Formula & Case & Functional & Remark & Shortest bond length In-O [Å] & Longest bond length In-O [Å] & Bond length In-C (to the adsorbate) [Å] \\
\hline
non-crystalline InGaZnO4 carrying 6.9 OH per nm² of surface & surface In atom (bonded to 4 O, and to C of the adsorbate; 1.3 Å below the adsorbate-free surface's top heavy atom) beside intact adsorbed MgCp2, adsorbed at a surface density of 0.86 × 10¹⁴ per cm² & r²SCAN+rVV10 & one small patch, and a learned potential made the glass; the surface is metastable, as it has a lower form; partly dissociated, with a bond stretched by over 18%; a bond of the surface opens & 2.05 & 2.22 & 2.31 \\